According to HSE06@PBE, Zn2CdO3 (Cmc21) has a calculated largest spacing between adjacent energy levels near the Fermi level of 1.833 eV and a calculated E_LUMO − E_HOMO of 1.833 eV.
According to PBE+D3(BJ), carbon incorporated on the boron sublattice (C_B) (next to 6 B) in icosahedral boron arsenide (B6As) (substitution level 1/24) has a calculated largest spacing between adjacent energy levels near the Fermi level of 2.544 eV and a calculated E_LUMO − E_HOMO of 0.000 eV. Experiment gives undoped B6As (R-3m) a band gap of 3.2 eV.
At the B3LYP level, Th2CeO6 (Immm) shows a calculated largest spacing between adjacent energy levels near the Fermi level of 3.829 eV and a calculated E_LUMO − E_HOMO of 3.829 eV.
According to HSE06, Al2GaInN4 (P-42m) has a calculated largest spacing between adjacent energy levels near the Fermi level of 3.118 eV and a calculated E_LUMO − E_HOMO of 3.118 eV.
At the HSEsol level, aluminum incorporated on the germanium sublattice (Al_Ge) in phenacite-type germanium nitride (16.7% Al-doped) shows a calculated largest spacing between adjacent energy levels near the Fermi level of 2.554 eV and a calculated E_LUMO − E_HOMO of 0.000 eV.
According to PBE0@PBE, neutral magnesium on the zinc site (Mg_Zn) in ZnCdMg2O4 (Pm) (32 atoms per supercell) has a calculated largest spacing between adjacent energy levels near the Fermi level of 3.524 eV and a calculated E_LUMO − E_HOMO of 3.524 eV.
At the HSE06@PBE level, tungsten incorporated on the tin sublattice (W_Sn) in SnHfO4 (Cmmm) (1-in-4 doping, with +1.6% equibiaxial strain parallel to (100), a {110} plane of the underlying tetragonal lattice) shows a calculated largest spacing between adjacent energy levels near the Fermi level of 2.904 eV and a calculated E_LUMO − E_HOMO of 0.590 eV.
According to HSE06, lead incorporated on the lithium sublattice (Pb_Li) in LiKTe (P4/nmm) (+1.5% biaxial strain in the (001) plane, 1/8 doping) (remark: doubtful: a missing or small moment may come from starting with too little spin, or none) has a calculated largest spacing between adjacent energy levels near the Fermi level of 1.812 eV, a calculated E_LUMO − E_HOMO of 0.000 eV, a total spin magnetic moment of the cell of 0.000 μ_B and a maximum site-projected spin moment of 0.000 μ_B.
At the r2SCAN+rVV10 level, Si3Ge5 (P3m1) shows a calculated largest spacing between adjacent energy levels near the Fermi level of 0.532 eV and a calculated E_LUMO − E_HOMO of 0.532 eV.
According to LDA, bismuth incorporated on the germanium sublattice (Bi_Ge) (site 1 of 4) in GeSi2 (P3m1) (substitution level 1/12) has a calculated largest spacing between adjacent energy levels near the Fermi level of 0.298 eV and a calculated E_LUMO − E_HOMO of 0.000 eV.
According to HSE06@PBE, ordered Hf0.5Zr0.5O2 (P-4m2) has a calculated largest spacing between adjacent energy levels near the Fermi level of 6.296 eV and a calculated E_LUMO − E_HOMO of 6.296 eV.
At the HSE06@PBE level, a neutral tellurium monovacancy (V_Te) in MgSrSeTe (R3m) (28 atoms per supercell) shows a calculated largest spacing between adjacent energy levels near the Fermi level of 2.175 eV and a calculated E_LUMO − E_HOMO of 2.175 eV.
According to HSEsol, arsenic incorporated on the sulfur sublattice (As_S) (next to 3 Ti) in TiSnS4 (P-3m1) (6.25% As-doped) (remark: doubtful: a missing or small moment may come from starting with too little spin, or none) has a calculated largest spacing between adjacent energy levels near the Fermi level of 0.388 eV, a calculated E_LUMO − E_HOMO of 0.000 eV, a total spin magnetic moment of the cell of 0.000 μ_B and a maximum site-projected spin moment of 0.000 μ_B.
According to r2SCAN, nitrogen incorporated on the oxygen sublattice (N_O) (site 1 of 4) in ZrHfSi2O8 (P-4m2) (12.5% N-doped) has a calculated largest spacing between adjacent energy levels near the Fermi level of 1.059 eV and a calculated E_LUMO − E_HOMO of 1.059 eV.
At the HSE06@PBE level, the neutral hydrogen interstitial (H_i) in yttrium oxide (Y2O3) (R-3c) (30 atoms per supercell) (remark: doubtful) shows a calculated largest spacing between adjacent energy levels near the Fermi level of 2.627 eV. As measured, undoped Y2O3 (cubic, Ia-3) has a band gap of 5.6 eV.
At the HSE06@PBE level, wurtzite zinc sulfide (at a (0001) biaxial strain of -1%) shows a calculated largest spacing between adjacent energy levels near the Fermi level of 3.246 eV and a calculated E_LUMO − E_HOMO of 3.246 eV. In the lab, unstrained ZnS (2H, P63mc) shows a band gap of 3.91 eV (2 K, gap at Gamma).
At the mBJ level, vanadium incorporated on the silicon sublattice (site 1 of 2) in ZnMgSi2O6 (R3) (25% V-doped) (remark: doubtful) shows a calculated largest spacing between adjacent energy levels near the Fermi level of 2.238 eV.
At the PBEsol level, gallium incorporated on the silicon sublattice (Ga_Si) (site 4 of 6) in SnSi6C7 (R3m) (16.7% Ga-doped) shows a calculated largest spacing between adjacent energy levels near the Fermi level of 0.267 eV and a calculated E_LUMO − E_HOMO of 0.000 eV.
At the TPSS level, K3B2Nb3O12 (P31m) shows a calculated largest spacing between adjacent energy levels near the Fermi level of 2.576 eV and a calculated E_LUMO − E_HOMO of 2.576 eV.
According to PBE+rVV10L, Zn substituting for Ga (site 2 of 5) in Ga5Al2As7 (Cm) (1 in 15) has a calculated largest spacing between adjacent energy levels near the Fermi level of 0.495 eV and a calculated E_LUMO − E_HOMO of 0.000 eV.
At the HSEsol level, carbon incorporated on the nitrogen sublattice (C_N) (next to 4 In, 1 Sc and 1 Y) in InScYN3 (I4mm) (substitution level 1/15) (remark: doubtful) shows a calculated largest spacing between adjacent energy levels near the Fermi level of 0.660 eV.
According to HSE06@PBE, a neutral Te interstitial in MgCdTe2 (P-4m2) (32-atom cell) has a calculated largest spacing between adjacent energy levels near the Fermi level of 1.955 eV and a calculated E_LUMO − E_HOMO of 1.955 eV.
At the HSE06 level, K substituting for Rb in cubic RbCdF3 (Pm-3m) (1 in 8) shows a calculated largest spacing between adjacent energy levels near the Fermi level of 5.207 eV and a calculated E_LUMO − E_HOMO of 5.207 eV.
According to WC, a neutral Zn vacancy in K4ZnP2 (R-3m) (under +1% of biaxial strain in the (0001) plane, 28-atom cell) has a calculated largest spacing between adjacent energy levels near the Fermi level of 0.885 eV and a calculated E_LUMO − E_HOMO of 0.066 eV.